Calculated properties

formula & space group & method & result \\
\hline
LaPd2In2 & I4/mmm & DFT (r2SCAN) & average Bader charge of La 1.63 e; average Bader charge of Pd -1.04 e; average Bader charge of In 0.22 e \\
La2RuAl & P63cm & DFT (r2SCAN) & average Bader charge of La 0.98 e; average Bader charge of Ru -2.03 e; average Bader charge of Al 0.06 e \\